First-principles data

formula & space group & case & method & remark & surface energy σ [J/m2] \\
\hline
(010) Zn$_{15}$Mg$_{16}$LiTe$_{31}$F surface & Cm & - & r²SCAN & - & 0.33 \\
LiBiTeSe & R3m & (0001) surface & r2SCAN+rVV10 & may be polar & 0.46 \\
TaAsS2 & P-3m1 & (0001) surface & r²SCAN & - & 0.04 \\
(01-18) Ir$_2$OsTi$_2$Ge$_2$ surface & R3m & - & r²SCAN & may be polar & 2.09 \\
(10-14) Ni$_7$Sc$_3$B$_2$ surface & R-3m & nonmagnetic calculation & r²SCAN & - & 2.10 \\
(10-11) Zn$_3$CuBa$_4$Si$_{19}$ surface & R3c & - & r²SCAN & - & 0.94 \\
NaBiTeSe & R3m & (10-14) surface & r2SCAN+rVV10 & - & 0.37 \\
(120) BeZnSe$_2$ surface & Pmn2$_1$ & - & r²SCAN & - & 0.39 \\
(150) Al$_3$CuPN$_5$ surface & C222$_1$ & - & r²SCAN & - & 2.44 \\
(10-10) AuPt$_7$O$_{15}$F surface & P3$_1$ & - & r²SCAN & - & 1.42 \\
(0001) MgBiO$_3$ surface & R3 & - & r²SCAN & - & 0.58 \\
(112) Cu$_4$SiP$_{11}$ surface & P-4 & - & r²SCAN & - & 0.78 \\